DFT results

ordered Cd0.75Zn0.25Se (P-43m) by r²SCAN+rVV10 -> D_calc 5.57 g cm⁻³, energy relative to competing phases 9 meV per atom, cohesive energy of the solid 2.80 eV atom⁻¹
Zr2S3 (Fddd) by r2SCAN meta-GGA -> D_calc 4.51 g cm⁻³, energy relative to competing phases -8 meV per atom, cohesive energy of the solid 5.91 eV atom⁻¹, total density of states (TDOS) at E_F 0.46 per eV per atom; vs experiment: Zr2S3 (phase not stated): density = 4.29 g/cm³
Sr4Zn3Si5 (P-6m2) by r2SCAN meta-GGA -> D_calc 4.02 g cm⁻³, energy relative to competing phases 39 meV per atom, cohesive energy of the solid 3.39 eV atom⁻¹, total density of states (TDOS) at E_F 0.30 per eV per atom
Ti8C5 (R-3m) by r2SCAN meta-GGA -> D_calc 4.58 g cm⁻³, energy relative to competing phases 21 meV per atom, cohesive energy of the solid 6.66 eV atom⁻¹, total density of states (TDOS) at E_F 0.34 per eV per atom
Nd6IrO12 (R-3) by r2SCAN meta-GGA -> D_calc 7.20 g cm⁻³, energy relative to competing phases -7 meV per atom
zinc blende InBi by r²SCAN+rVV10 -> D_calc 7.10 g cm⁻³, energy relative to competing phases -39 meV per atom, cohesive energy of the solid 2.64 eV atom⁻¹, total density of states (TDOS) at E_F 0.02 per eV per atom
Ag2Au7 (P-31m) by r2SCAN meta-GGA -> D_calc 16.85 g cm⁻³, energy relative to competing phases 12 meV per atom, cohesive energy of the solid 3.34 eV atom⁻¹, total density of states (TDOS) at E_F 0.26 per eV per atom
KNiAlF6 (Imma) by r²SCAN+U -> D_calc 3.25 g cm⁻³, energy relative to competing phases 7 meV per atom
MnCoSi2 (P2_1) by r2SCAN meta-GGA -> D_calc 6.35 g cm⁻³, energy relative to competing phases 51 meV per atom, cohesive energy of the solid 4.69 eV atom⁻¹, total density of states (TDOS) at E_F 0.30 per eV per atom
MgSnN2 (Pna21) by r2SCAN meta-GGA -> D_calc 5.10 g cm⁻³, energy relative to competing phases -111 meV per atom, cohesive energy of the solid 4.14 eV atom⁻¹
Mg2ZrSn (P4/nmm) by r2SCAN meta-GGA -> D_calc 4.66 g cm⁻³, energy relative to competing phases 222 meV per atom, cohesive energy of the solid 3.20 eV atom⁻¹, total density of states (TDOS) at E_F 0.39 per eV per atom
Sc4C3 (I-43d) by r²SCAN+rVV10 -> D_calc 3.87 g cm⁻³, energy relative to competing phases -57 meV per atom, cohesive energy of the solid 6.38 eV atom⁻¹
Sr3Ge2P4 (P2_1/c) by r²SCAN+rVV10 -> D_calc 3.90 g cm⁻³, energy relative to competing phases -55 meV per atom, cohesive energy of the solid 4.09 eV atom⁻¹
TiCuIn (P6_3/mmc) by r2SCAN meta-GGA -> D_calc 7.50 g cm⁻³, energy relative to competing phases 58 meV per atom, cohesive energy of the solid 3.81 eV atom⁻¹, total density of states (TDOS) at E_F 0.71 per eV per atom
Cd2Sn2As3P (C2) by r²SCAN+rVV10 -> D_calc 5.47 g cm⁻³, energy relative to competing phases 2 meV per atom, cohesive energy of the solid 2.95 eV atom⁻¹
2H delafossite CuAlO2 by r2SCAN meta-GGA -> D_calc 5.14 g cm⁻³, energy relative to competing phases -27 meV per atom, cohesive energy of the solid 5.58 eV atom⁻¹; vs experiment: CuAlO2 (rhombohedral, R-3m): density = 5.104 g/cm³ (X-ray)